crystal  space group  case  method  result
AlB2-type manganese diboride(10-10) slab  -  half a plane of Mn termination above B  DFT (r2SCAN)  atom-projected moment m of the Mn atoms closest to the surface 3.09 μB
rock-salt vanadium(III) nitride(3 1 1) slab  Fm-3m  half a plane of N termination above V  DFT (r2SCAN)  atom-projected moment m of the V atoms closest to the surface 0.34 μB
wilhelmkleinite (ZnFe2As2O10H2)  -  (0 1 0) surface, OH (out of FeAsO3H) termination above O, FeAsO2 (out of FeAsO3H), O, Zn, O and FeAsO3H  r2SCAN+U  atom-projected moment m of the Fe atoms closest to the surface 3.70 μB
Ca2CoIrO6  P21/c  (010) surface, ending in O over O, pattern: 2 of 2 that end so  r2SCAN+U  atom-projected moment m of the Co atoms closest to the surface 2.44 μB; atom-projected moment m of the Ir atoms closest to the surface 0.95 μB
LiCrP2O7 (lithium chromium diphosphate)  P21  (0 0 1) surface, O termination above PO and O  r2SCAN+U  atom-projected moment m of the Cr atoms closest to the surface 2.34 μB
Ca4MnF10  R-3m  (10-11) surface, ending in F over F, Ca, F, Ca, F, F and Mn  r2SCAN+U  atom-projected moment m of the Mn atoms closest to the surface 4.25 μB
Gd2CCl(01-12) slab  R-3m  Gd termination above CCl  DFT (r2SCAN)  atom-projected moment m of the Gd atoms closest to the surface 7.01 μB
SnIr2U2(2 0 1) slab  P4/mbm  Ir termination above U  DFT (r2SCAN)  atom-projected moment m of the U atoms closest to the surface 2.20 μB
Fe2LuSi2(1 0 1) slab  I4/mmm  half a plane of Lu termination above Fe  DFT (r2SCAN)  atom-projected moment m of the Fe atoms closest to the surface 2.44 μB
Ru2SrO8(0001) slab  R-3  O termination above 3 O  DFT (r2SCAN)  atom-projected moment m of the Ru atoms closest to the surface 0.45 μB
FeUSe3  Cmcm  (010) surface, ending in half a plane of Fe over Se  DFT (r2SCAN)  atom-projected moment m of the Fe atoms closest to the surface 3.05 μB; atom-projected moment m of the U atoms closest to the surface 1.94 μB
alpha-Gd2NCl3(1 1 0) slab  -  half a plane of Cl termination above Cl, pattern: 2 of 2 that end so  DFT (r2SCAN)  atom-projected moment m of the Gd atoms closest to the surface 6.83 μB